Simulation summary

Calculations on hexagonal Ir1 Nb1 P1 (P-62m) with r2SCAN yield a volume of 14.5 Å³ per atom.